Simulation summary

Calculations on a freestanding sheet of Janus SnSSe (thickness of 4 layers) with DFT-LDA (remark: doubtful) yield a CBM depth below vacuum of 6.5 eV.